| formula | space group | case | theory | remark | result |
|---|---|---|---|---|---|
| bare (101)-oriented anatase TiO<sub>2</sub> substrate | - | ordered monolayer of the alcohol C18H38O (R-OH → RO* + H*, R = octadecyl, H* on a surface anion), coverage 5.17 molecules nm⁻², 2 per surface cell | rev-vdW-DF2 | this kind of calculation missed its lab check; such tilts were far too large; protons moved, so the layer isn't quite the equation's product | average inclination of the tails to the substrate normal 27.5 degrees |
| bare Mo(110) slab | - | Si atom (bonded to 2 N and 2 C) of intact adsorbed SiMe2(NMe2)2, coverage 0.89 × 10¹⁴ cm⁻² | r2SCAN ΔSCF on r2SCAN+rVV10 geometries | its lab check passed, but had no case like this; at best metastable, as a reacted form is lower; the hole is probably overscreened in this small cell | Si 2p3/2 binding energy (referenced to the Fermi level, calibrated to one measured line) 102.15 eV |
| amorphous phase of In-Ga-Zn-O with 2:1:1 cation stoichiometry | - | In atom (bonded to 4 O; 3.13 Å from the defect) at an O vacancy (charge +2; the missing O was bonded to 2 In and 1 Zn; nearest metals In at 2.2 Å, Zn at 2.4 Å, In at 2.4 Å, In at 3.1 Å and Zn at 3.2 Å) | LAK on r2SCAN geometries | such values missed their lab check, which had only other elements; a learned potential made the glass | ¹¹⁵In NMR quadrupolar coupling parameter C_Q -194 MHz |
| Al<sub>7</sub>BN<sub>8</sub> | Cm | Si<sub>Al</sub> center, ordered alloy, Wyckoff position 4b, coordinated by 4 N at an average distance of 1.88 Å | DFT-r2SCAN | this charge state isn't settled | nearest-neighbor Si-N distance (charge state -1) 1.74 Å; Si dopant offset from the lattice site at q = -1 0.04 Å |
| OOH* → OH* + O* on Ru(0001) | - | - | r2SCAN+rVV10//rev-vdW-DF2 | the same calculation in rev-vdW-DF2 missed its lab check; a bond is so stretched that an adsorbate may be little more than its pieces; the path may not begin at the reactant's pose; no saddle was found on the path | barrier along the proposed path, relative to the adsorbed reactant 0.00 eV |
| gaseous CrBr2⁻ | - | anion of: chromium dibromide | ωB97M-V//ωB97X-D3(BJ) | - | ground-state 2S + 1 value 6 |
| W(110)/m-HfO<sub>2</sub>(010)/W(110) stack with 5.6 extra O atoms per nm² | - | model's 13 O atoms bonded to two Hf and two W in the monoclinic HfO2(010) in a stack | PBEsol on r2SCAN geometries | atoms' shifts narrowly missed their lab check; one small model of the interface; the shift's zero is unsure by a few tenths of an eV | initial-state ⟨ΔBE⟩ of O 1s vs. the monoclinic HfO<sub>2</sub>(010) average at 3–5.5 Å from the metal 0.50 eV; minimum initial-state O 1s core-level shift relative to the mean line position 3 to 5.5 Å from the metal in monoclinic HfO<sub>2</sub>(010) 0.14 eV; maximum initial-state O 1s core-level shift relative to the mean line in monoclinic HfO<sub>2</sub>(010) at 3 to 5.5 Å from the metal 0.79 eV |
| InGaZnO<sub>4</sub> (amorphous, quench rate = 270 K/ps) | - | O atom (bonded to 1 In and 2 Ga; 3.98 Å from the defect) at interstitial H (charge -1; as a hydroxyl; nearest metals Ga at 2.5 Å, Ga at 2.6 Å, Zn at 2.6 Å, In at 2.7 Å and Ga at 2.8 Å) | DFT-r2SCAN | not checked against measurements; a learned potential made the glass; it may ionize in a larger cell; metals trap two of the electrons, and in HSE06 such forms are almost never as stable as charge +1; includes a lasting rearrangement of the glass; without the cell's charged background, about 0.2 eV higher per unit of positive charge; with the core hole its sign may differ | initial-state contribution to the O 1s binding energy shift from the average over O atoms in the defect-free film -0.10 eV; initial-state contribution to the O 1s binding energy shift, referenced to the same atom with no defect present -0.08 eV |
| reaction Si<sub>2</sub>H<sub>6</sub>* + F* → SiH<sub>3</sub>SiH<sub>2</sub>* + HF* on Si-terminated C54-TiSi<sub>2</sub>(111) | - | - | harmonic transition-state theory on rev-vdW-DF2 | this method missed its lab check on barriers | log₁₀(k<sub>1</sub>/s⁻¹), forward step, per site with θ = 1 for each adsorbed reactant, T = 200 °C -4.4; log₁₀(k<sub>1</sub>/s⁻¹), forward step, per site with θ = 1 for each adsorbed reactant, T = 300 °C -1.4; log₁₀(k<sub>1</sub>/s⁻¹), forward step, per site with θ = 1 for each adsorbed reactant, T = 400 °C 0.7; log10 of the reverse reaction rate per site in s⁻¹ at unit coverages and 300 °C 5.4 |
| amorphous SiO<sub>2</sub> surface with an OH density of 4.1 nm⁻² | - | reaction O-H* + SiMe3(NC4H8) → O-SiMe2(NC4H8)* + CH4 (first ligand exchange), 1.45 nm² slab cell | r2SCAN+rVV10 | not checked against measurements; one patch of a glass that a learned potential made; the reference surface relaxed to a lower form | energy of adsorption before reaction, with negative values for bound states -1.15 eV; reaction energy with both reactants and products at infinite separation -1.80 eV; energy change from the separated reactants to the separated products, at the energetically preferred site found -2.32 eV; E(adsorbed products) − E(separated reactants), before desorption -1.94 eV; E<sub>des</sub> (product) 0.14 eV |
| amorphous In-Ga-Zn oxide (In:Ga:Zn = 1:1:4) | - | Zn atom (neighbours O at 1.90, 1.92 and 1.94 Å; nearest metal Zn at 2.91 Å; 2.16 Å from the defect) at an O vacancy (charge +1; the missing O was bonded to 1 In, 1 Ga and 1 Zn; nearest metals In at 1.9 Å, Zn at 2.2 Å, Ga at 2.8 Å, Zn at 3.1 Å and Zn at 3.3 Å) | LAK on r2SCAN geometries | a learned potential made the glass; it may ionize in a larger cell; this form is never the stable one in HSE06 | s-like net spin within the atom's PAW radius 0.006 electrons; p-orbital spin population in the atom's PAW sphere 0.004 electrons; local d spin magnetization in the PAW sphere 0.007 electrons |
| model Ru native oxide: disordered RuO<sub>2</sub> overlayer on Ru(0001), 3.8 OH per nm² | - | reaction Ru(tmm)(CO)3 → Ru(tmm)(CO)2* + CO (Ru(tmm)(CO)3 = tricarbonyl(trimethylenemethane)ruthenium) at a full inhibitor layer of (dimethylamino)trimethylsilane (bound by SiMe3(NMe2) + H* → SiC3H9* + C2H7N; 2.5 per nm²), less one molecule per cell,, 1.57 nm² supercell, gas pressure 10 Pa | transition-state theory on r2SCAN+rVV10 | not checked against measurements; from a constrained structure, not a true saddle; one patch of a glass that a learned potential made; the true top may be higher; with estimated vibrations | k<sub>B</sub> T² d ln k/dT for the reaction from the adsorbed state at 250 °C 1.10 eV; log10 of the pre-exponential factor for the reaction from the adsorbed state in s⁻¹ at 250 °C 13.1; base-10 logarithm of the unimolecular rate constant from the adsorbed state in s⁻¹ at 250 °C 2.5; log10 of the reaction probability per impingement at T = 250 °C -9.0 |